Computed values

orthorhombic ScLu<sub>2</sub>TaO<sub>7</sub> [Cmcm, orthorhombic] was studied in PBEsol, where its mean atomic volume equals 12.2 Å^3/atom.
Within LDA, tetragonal AgCu [P4/mmm, tetragonal] (-2.25% [110] uniaxial strain) is found to have a mean atomic volume of 13.5 Å^3/atom.
Within SevenNet-l3i5 (machine-learned potential), orthorhombic Hg<sub>5</sub>Se<sub>3</sub>Te<sub>2</sub> [Imm2, orthorhombic] is found to have a mean atomic volume of 33.2 Å^3/atom.
Within PBEsol, rhombohedral NaAg<sub>2</sub>InCl<sub>6</sub> [R3, rhombohedral] is found to have an elastic constant C<sub>33</sub> of 39.95 GPa, an elastic constant C<sub>44</sub> of 7.90 GPa, a VRH Poisson's ratio of 0.395, an aggregate compressional wave velocity V<sub>P</sub> of 3.373 km s⁻¹, a transverse wave speed c<sub>T</sub> in a polycrystalline solid of 1.403 km s⁻¹ and a Debye temperature from elastic constants of 164.8 K.